DFT results

crystal  space group  system  method  volume [Å³ per atom]
Li2NiZrO4  C2/m  -0.8% uniaxial strain along [010]  PW91  10.0